## Ca3Zn2Ga [P4/mmm], +0.5% biaxial strain in the (100) plane
HISS results
mean density of states in a window of roughly ±0.2 eV centred on EF: 0.472 states/eV per atom